Computed values

[r2SCAN's bands with HSE06's correction to the gap (without spin-orbit coupling)] Ca2HfGeO6 [P21/c], temperature: 300, carriers: electrons, doping: 19: calculated band gap of the bands used = 6.28 eV